Calculated properties

Within r2SCAN+rVV10, the 7-cation-layer α-Al2O3(0001) slab (corundum, R-3c) in vacuum (hkl referred to a 4.8×4.8×13.0 Å cell, p(2×2) surface cell, clean surfaces, 2 Mg substituting Al and 1 O vacancy per 78 Å², dopants in the topmost cation layer) (remark: not checked against measurements) is found to have a solution energy (taking up rock-salt MgO and giving off corundum) of 1.099 eV per Mg and a change in E_vac(dopant side) − E_vac(far side) due to doping of -1.18 eV.